First-principles data

SbNb2AsO10 (space group #6)
functional: BLYP
density of states within about 0.4 eV of the Fermi level: 0.084 states/eV per atom

CuPt-ordered InAlP2 (space group R3m)
functional: PBEsol
volume: 22.8 Å³/atom

hafnium niobium sulfide (HfNbS4), atomically thin sheet, under an in-plane biaxial strain of +2%
functional: r²SCAN
calculated band gap: 0.00 eV

intermetallic DyY (space group #221)
functional: LDA
remark: not the ground state
volume: 29.2 Å³/atom